entrance complex for the Nb(CH2)(CH3)2Cl2 + HCl abstraction channel of the gas-phase Cl + Nb(CH3)3Cl2 reaction, spin-1/2 state by ωB97X-D3(BJ) → total spin population on the atoms of the first reactant 0.50
product adduct in the gas-phase ligand-exchange reaction of NiHCl with AlH3 to give NiH2 and AlH2Cl, triplet spin state by ωB97X-D3(BJ) → total spin population on the atoms of the first reactant 1.80